DFT results

- AsIn4P3 (space group P-43m), Mo interstitial, an ordered alloy: r2SCAN+rVV10 r_min(Mo–P), charge state q = +4 2.41 Å, r_min(Mo–P), charge state q = +3 2.76 Å, r_min(Mo–P), charge state q = +2 2.70 Å, r_min(Mo–P), charge state q = +1 2.76 Å, r_min(Mo–P), charge state q = 0 2.49 Å